Simulation summary

* Sc4Ge2Sb (I-42d), As substituting for Sb, 1 in 4: DFT (r2SCAN) a-axis length 8.399 Å, lattice parameter c 8.286 Å, average of the 8 shortest interatomic distances from the doping site 2.875 Å, volumetric strain based on volume per atom -1.599 %
* Al2B4PAs5 (Cm), neutral As vacancy (site 4 of 5), 36-atom cell: hybrid DFT (HSE06) calculated widest band gap in the vicinity of the Fermi level 0.247 eV, calculated E<sub>gap</sub> (HOMO-LUMO) 0.000 eV